DFT results

GaAl$_3$N$_3$P (Amm2), at a pressure of 6 GPa by r²SCAN (remark: without LO-TO splitting) => highest phonon wavenumber at q = 0 (without LO–TO splitting) 640 cm⁻¹
Sn$_3$Si$_4$Ge$_7$ (R3m) by PBEsol => bulk modulus B$_0$ 65 GPa
intermetallic Ta$_3$TiW$_4$ (Cmmm) by r²SCAN => resistivity ρ at 300 K 12 μΩ cm
Ga2S2Te (Cc), +3% uniaxial strain along [100] by r2SCAN+SOC => computed electronic band gap 2.1 eV
SnPb$_2$CGe$_2$ (I$\bar{4}$m2) by HSE06 => average volume per atom 26 Å^3/atom
intermetallic LaScNi$_2$Ga$_2$ (P$\bar{3}$m1) by MACE-MPA-0 (machine-learned potential) (remark: without LO-TO splitting) => highest phonon wavenumber at q = 0 (without LO–TO splitting) 221 cm⁻¹
barium palladium zinc silicide BaPdZn$_2$Si (I4mm) by SCAN+rVV10 => computed electronic band gap 0.0 eV
1T-HfSe$_2$ (P$\bar{3}$m1), -1.5% [11$\bar{2}$0] uniaxial strain by rev-vdW-DF2 (remark: without LO-TO splitting) => highest phonon wavenumber at q = 0 (without LO–TO splitting) 218 cm⁻¹
B2 RhAl, uniaxially strained by +2% along [110], zero transverse strain by r²SCAN (remark: without LO-TO splitting) => highest phonon wavenumber at q = 0 (without LO–TO splitting) 291 cm⁻¹
intermetallic ZrPdAl$_2$ (Cmcm) by AM05 => average volume per atom 17 Å^3/atom
full-Heusler ScPd$_2$Sn by PBEsol => DOS near E$_F$ (about ±0.2 eV) 0.482 states/eV per atom, mean carrier speed at the Fermi energy 4.939 10⁵ m/s, direction-averaged Drude plasma frequency 4.364 eV, ρ × λ (directional average) 14.17 10⁻¹⁶ Ω m²
ScGaAl2N4 (Cmmm), at 12 GPa by r²SCAN => longest Ga–X distance (X = first-shell neighbor) 2.048 Å, relative volume change -4.309 %
ordered In$_{0.5}$Al$_{0.5}$P (P3m1), +3% biaxial strain parallel to (0001), zero out-of-plane strain by PBEsol+D3(BJ) => strain energy 22.41 meV atom⁻¹, mean biaxial stress (tension positive) 4.971 GPa
KTlH2Cl4 (I422) by PBEsol => θ$_D$ from the mean sound velocity 177.4 K
lithium strontium phosphide LiSrP (P$\bar{6}$m2), ε$_{biax}$ = -2.4% in the (11$\bar{2}$0) plane by AM05 (remark: without LO-TO splitting) => highest phonon wavenumber at q = 0 (without LO–TO splitting) 471 cm⁻¹
Sn2TiS3Se3 (P3m1), at 1 GPa by r2SCAN+rVV10 => unit cell dimension a 3.653 Å, lattice parameter c 17.70 Å, density ρ 5.020 g/cc, mean nearest-neighbor separation 2.567 Å, shortest Sn–neighbor distance in the first coordination shell 2.570 Å, longest Sn–X distance (X = first-shell neighbor) 2.661 Å
strontium iron nitride SrFeN (P4/nmm) by PBEsol (remark: without LO-TO splitting) => highest phonon wavenumber at q = 0 (without LO–TO splitting) 734 cm⁻¹
ordered Ti$_{0.2}$Hf$_{0.8}$ (R$\bar{3}$m) by PBEsol => lowest zone-centre optic mode frequency (negative when imaginary) -73.25 cm⁻¹
Cs$_2$VI$_3$F (Immm), +3% [010] uniaxial strain by HSE06 => highest spin moment of any atom 2.475 Bohr magnetons, strain energy 3.264 meV atom⁻¹, uniaxial normal stress (compression negative) 0.894 GPa
beryllium cadmium sulfide BeCd$_2$S$_3$ (I$\bar{4}$m2) by r²SCAN => G$_{Hill}$ 24.62 GPa, E$_{Hill}$ 66.16 GPa, single-crystal elastic constant C11 107.6 GPa, single-crystal elastic constant C12 36.15 GPa, single-crystal elastic constant C13 61.15 GPa
TiAlN2 (I41/amd) by r²SCAN => computed electronic band gap 0.0 eV
intermetallic NbPt$_2$Al (P4/mmm) by MS-B86bl => ΔH$_f$ -0.9 eV atom⁻¹
BeMg$_3$Te$_3$S (Cm) by r²SCAN => computed electronic band gap 2.6 eV
CaMnF6 (R-3m) by r2SCAN+rVV10 => computed electronic band gap 3.3 eV